HSE06 hybrid DFT run on Ag2HgSiSe2S2 (C2) finished: calculated minimum vertical gap between the valence and conduction bands = 1.78 eV